compound	symmetry	system	functional	result
CaAg2Ga2	#129	neutral N_{i}, supercell size: 30 atoms, reference: pure elements	r²SCAN	defect formation energy 0.35 eV
RhAlCl6	-	Co_{Rh} in a sheet, substitution level 1/4	r2SCAN+rVV10	electron affinity 5.48 eV